First-principles data

Pb5STe4 [I4/mmm, #139], at p = 3 GPa by HSEsol -> calculated band gap 0.43 eV